| Compound | Space group | System | Method | Remark | Result |
|---|---|---|---|---|---|
| β-silicon nitride | - | Si-Ti pair (SiN–TiSi), charge +3, spin 1, on the N site with 3 Si at a mean 1.74 Å, about Cs symmetry, nucleus: Si with 4 N at 1.72 to 1.78 Å, 3.99 Å from the atom with the most spin, mean of 2 alike | DD-PBE0 on HSE06 geometries | - | local spin population from Voronoi analysis 0.004 electrons |
| hafnon (hafnium orthosilicate) | - | F-N pair (FO–NO), charge +1, spin 1/2, about Cs symmetry, nucleus: Si with 3 O at 1.62 to 1.63 Å and 1 N at 1.74 Å, 1.74 Å from the atom with the most spin | r2SCAN on HSE06 geometries | - | local spin population from Voronoi analysis 0.010 electrons |
| fragmentation of adsorbed CH3OH into CH3 and OH adspecies on Al-terminated NiAl(100) | - | - | harmonic transition-state theory on optB88-vdW//rev-vdW-DF2 | the same calculation in rev-vdW-DF2 missed its lab check on barriers | log10 k_fwd (s⁻¹) at 200 °C 6.0; log10 k_fwd (s⁻¹) at 300 °C 7.6; log10 k_fwd (s⁻¹) at 400 °C 8.7; log10 of the site-normalized backward rate constant in s⁻¹ at unit coverages, 300 °C -14.4; base-10 logarithm of the reactive sticking coefficient at 300 °C -0.2 |
| perovskite BaZrO3 supercell of 8 formula units with 2 Zr replaced by Nb and 1 Ba removed | - | lowest-energy configuration located, stress-free, space-group symmetry R-3m, apc ≤ bpc ≤ cpc, clamped single domain at 0 K | r2SCAN+rVV10 with PBEsol's Born charges and ε∞ | this method missed its lab check | minimum eigenvalue of the total (electronic + ionic) dielectric tensor 72.4; second-largest eigenvalue of the total (electronic + ionic) dielectric tensor 72.4; largest principal zero-frequency dielectric constant 86.7 |
| amorphous 4:1:1 indium-gallium-zinc oxide | - | O atom (bonded to 1 In, 1 Ga and 1 Zn; 3.85 Å from the defect) at an O vacancy (charge 0; the missing O was bonded to 2 In, 1 Ga and 1 Zn; nearest metals Zn at 1.7 Å, Ga at 2.0 Å, In at 2.4 Å, In at 2.6 Å and Ga at 3.2 Å) | r²SCAN | not checked against measurements; a learned potential made the glass; with the core hole its sign may differ | initial-state O 1s binding energy relative to the average for oxygen in the defect-free film -0.34 eV; initial-state oxygen 1s core-electron binding energy minus that of the same atom without the defect -0.16 eV |
| tungsten disilicide | No. 139 | off-center C on W's site | r2SCAN + defect scattering theory | not checked against measurements; only the initial slope, as a whole at.% may add far less | Tr(Δρ0)/(3c) (c → 0) 149 μΩ cm per at.%; specific residual resistivity along the a axis (dilute limit) 167 μΩ cm per at.%; Δρ0,c per at.% in the dilute limit 111 μΩ cm per at.% |
| HfZrO4 | P-1 | Se on O's site, an ordered alloy, on the 2i site with 1 Hf + 2 Zr + 1 O neighbours at a mean 2.20 Å, with the pure elements as reservoirs | r2SCAN with HSE06 band edges | not checked against measurements | defect formation energy at mid-gap 6.52 eV; equilibrium charge state for a mid-gap Fermi level 0.00 e |
| amorphous In-Zn oxide (In:Zn = 5:1) | - | In atom (bonded to 5 O; 3.99 Å from the defect) at interstitial H (charge -1; as H on metal; nearest metals In at 1.9 Å, In at 2.0 Å, In at 2.9 Å, Zn at 3.1 Å and Zn at 3.4 Å) | r²SCAN | such values missed their lab check, which had only other elements; a learned potential made the glass; usually not the lowest form at this charge; the sign means little, as η is near 1 | ¹¹⁵In quadrupole coupling C_Q (eQV_zz/h) 144 MHz; electric-field-gradient (EFG) asymmetry η 0.92 |
| α-AlF3(01-12) at its sixfold-coordinated site | - | reaction AlBr2* + F* + SiBr4(g) → AlBr3* + SiFBr3(g) at a top Al atom (originally bonded to 6 F), surface unit cell of 1.92 nm² | rev-vdW-DF2//r2SCAN+rVV10 | not checked against measurements; a state may be metastable | reaction energy of the ligand's uptake 1.20 eV |
| Mg3CdTe4 | P-43m | Si on Mg's site, an ordered alloy | r2SCAN+rVV10 with HSE06 band edges | - | ZPL energy for hole capture by the 0 charge state 1.54 eV; relaxation energy for hole capture in charge state 0 0.34 eV; mean phonon energy Eph for capture of a hole by the 0 charge state 19 meV; S (Huang–Rhys, lower bound) for h⁺ capture at q = 0 18.0; classical barrier ΔEb for non-radiative hole capture in the 0 charge state 1.06 eV; emission FWHM at 300 K for hole capture in charge state 0 0.32 eV |
| 4H-silicon carbide | - | S at the C position paired with vanadium at the Si position, 4H polytype, charge +1, spin 1, on the quasi-cubic site of C and the quasi-cubic site of Si, about C3v symmetry, nucleus: Si with 4 C at 1.84 to 1.90 Å, 3.16 Å from the atom with the most spin, mean of 6 alike | r2SCAN on HSE06 geometries | - | local spin population from Voronoi analysis 0.007 electrons |
| PbSe | Fm-3m | cleavage on the (111) plane, cut between atomic planes 1.78 Å apart, with Se outermost on one side and Pb on the other | r²SCAN | may depend on the slab's thickness; on a k-mesh that may miss the band edges | calculated band gap of the widely separated, unrelaxed cleaved halves 0.00 eV |
| arsenic vacancy near the interface of (110)-oriented In0.5Ga0.5As with Al2O3 | - | 5.0 Å into the In0.5Ga0.5As from interface 1, the upper (110) face of In0.5Ga0.5As against Al2O3, at a site bonded to 2 Ga + 2 In, Fermi level at the VBM of In0.5Ga0.5As, against grey As | r²SCAN | one site in one model; not checked against measurements | formation energy of the 0 charge state 2.91 eV |
| O vacancy holding two H in amorphous InGaZnO4 | - | averaged across sites | DD-PBE0 + transition-state theory with r2SCAN prefactors | a learned potential made the glass; not checked against measurements | log10(Γ/s⁻¹) of the minimum-barrier 2 H(metal) → H(metal) + hydroxyl transition, q = 0, T = 100 °C -3.3; log10(Γ/s⁻¹) of the minimum-barrier 2 H(metal) → H(metal) + hydroxyl transition, q = 0, T = 250 °C 1.4 |
| GaN(0001) with 75% of the surface Ga atoms terminated by NH2 and 25% by NH3 | - | etch step *Ga + *NH2 + HCl(g) + H2O(g) → *Ga-Cl + H2O(g) + NH3(g) (HCl turning NH2 into NH3, with H2O as the proton's relay), surface unit cell of 1.05 nm² | HSE06-D3(BJ)//r2SCAN+rVV10 | not checked against measurements; the polar slab has an unscreened field | combined adsorption energy of the two reactant molecules before reaction (negative = exothermic) -0.86 eV; E_rxn, isolated reactants to isolated products -1.39 eV; energy of reaction from the isolated reactants to the adsorbed products, without desorption -1.85 eV; ΔE_des for both gaseous products 0.46 eV |
| RuOF4* → RuF4* + O* on Ru(0001) precovered with 13.8 Al/nm² | - | 1.02 nm² surface supercell | rev-vdW-DF2 | this method missed its lab check on clean surfaces' barriers; no saddle, as the path falls straight to the products; further bonds break past the saddle; the top lies below the separated reactants or products | barrier along the proposed path, relative to the gas-phase reactant -7.87 eV |
| gaseous SnOF | - | name: fluorooxotin | binary-encounter-Bethe (BEB) theory on G0W0 levels//ωB97X-D3(BJ) | not checked against measurements | electron-impact TICS at 100 eV 6.32 Å²; electron-impact TICS at 200 eV 5.29 Å²; electron-impact TICS at 500 eV 3.26 Å²; electron-impact TICS at 1000 eV 2.01 Å² |
| amorphous 3:2:1 indium-gallium-zinc oxide | - | O atom (bonded to 3 In and 1 Ga; 3.22 Å from the defect) at interstitial H (charge +1; as a hydroxyl; nearest metals In at 2.6 Å, In at 2.7 Å, In at 2.7 Å, Ga at 2.8 Å and In at 3.0 Å) | r²SCAN | not checked against measurements; a learned potential made the glass; without the cell's charged background, about 0.2 eV higher per unit of positive charge; with the core hole its sign may differ | initial-state O 1s binding energy relative to the average for oxygen in the defect-free film -0.05 eV; initial-state oxygen 1s core-electron binding energy minus that of the same atom without the defect 0.16 eV |
| amorphous In-Ga-Zn oxide (In:Ga:Zn = 2:1:3) | - | O vacancy with one H 3.0 Å away (charge 0; as H on metal; the missing O was bonded to 2 In and 2 Zn; the metals nearest to the vacant site are In at 1.8 Å, Zn at 2.1 Å, Zn at 2.1 Å, Zn at 2.5 Å and Zn at 3.4 Å) | HSE06 on r2SCAN geometries | not checked against measurements; a learned potential made the glass; the structure isn't a minimum in HSE06; this form is never the stable one in HSE06 | standard deviation of the full EPR spectrum due to In, Ga and H hyperfine splittings 335.3 mT; standard deviation of the full EPR spectrum due to In, Ga and H hyperfine splittings excluding the largest-contributing nucleus 9.9 mT; PR_spin (fraction of cell, ≈160 atoms) 0.047 |
| surface step Al(C2H5)Cl2* → AlCl2* + C2H5* on Al-terminated ZrAl3(110) with the D0₂₃ structure | - | - | RPBE//rev-vdW-DF2 | this method puts whole depositions too far uphill | ΔEr (each adsorbed species calculated separately) 0.18 eV |
| h-boron nitride | - | Si-Si pair (SiB–SiB), at the measured lattice, charge +1, spin 1/2, about C1 symmetry, nucleus: B with 3 N at 1.43 to 1.46 Å, 2.63 Å from the atom with the most spin | HSE | - | nuclear quadrupole coupling constant of ¹¹B 3.68 MHz; EFG asymmetry (Vxx − Vyy)/Vzz 0.06; local spin population from Voronoi analysis 0.005 electrons; integrated p spin density inside the atomic PAW sphere 0.002 electrons |
| bare Al(111) | - | etch step CH3Cl(g) → CH3 (on 1 Al) + Cl (on 1 Al) (CH3Cl breaking its C-Cl bond), 1.10 nm² cell | r2SCAN+rVV10 | - | zero-point energy correction to the activation barrier, relative to the adsorbed state -0.10 eV; ΔZPE‡ (separated reactants → TS) -0.08 eV; zero-point vibrational energy correction to the adsorption energy before reaction 0.02 eV; zero-point vibrational energy correction to the reaction energy, separated reactants to product -0.05 eV |
| rhombohedral perovskite LAO | - | In at the Al position (InAl), μi = μi(pure element) for every species | r2SCAN with HSE06 band edges | not checked against measurements | defect formation energy at mid-gap 5.53 eV; equilibrium charge state for a mid-gap Fermi level 0.00 e |
| α-aluminum oxide | - | C-Ca pair (CO–CaAl), charge -1, spin 1, about C1 symmetry, nucleus: Al with 5 O at 1.85 to 1.98 Å and 1 C at 2.08 Å, 2.08 Å from the atom with the most spin | HSE | the isotropic part lacks core polarization | smallest-magnitude principal value of the ²⁷Al hyperfine tensor 30.4 MHz; principal ²⁷Al hyperfine coupling of second-largest magnitude 30.8 MHz; largest-magnitude principal component of A(²⁷Al) 48.9 MHz |